DFT results

crystal  symmetry  method  enthalpy of formation [eV atom⁻¹]
NbV5MoMn  Amm2  SevenNet-0 (machine-learned potential)  -0.1
Nb4Ni3PtSi8  I-42m  DFT-PBEsol  -0.6
LaSc3As4Te4  Pm  DFT (r2SCAN)  -1.2
Zn3S2Te  Imm2  r2SCAN+SOC  -0.8